Calculated properties

Ca2RhH6 (Fm-3m); DFT-PBEsol; ρ<sub>ph</sub>(300 K) along the most conductive axis 15.60 uOhm cm; ρ<sub>max</sub>/ρ<sub>min</sub> over crystal directions 1.00; resistivity due to phonon scattering at 77 K, calculated with Ziman's formula 1.31 uOhm cm; relative temperature coefficient of the electron-phonon resistivity, d(ln ρ)/dT, at 300 K 0.56 % per K; electron momentum relaxation time at 300 K (Drude model) 35.8 fs; PBEsol plasma energy 2.96 eV
BiThTe (P4/nmm); PBEsol with the coupling to phonons; Sommerfeld constant γ 4.09 mJ/(mol K²)
CaAl<sub>3</sub>Ge (I4mm); DFT (r2SCAN); hyperbolic bandwidth 0.00 eV; C* 4; L* value 81; color coordinate a* -4; b* (yellowness/blueness) 3; smallest eigenvalue of the plasma frequency tensor 3.83 eV
Ba(BF4)2 (C2/m); r2SCAN+rVV10; formation energy per atom -3.5 eV atom⁻¹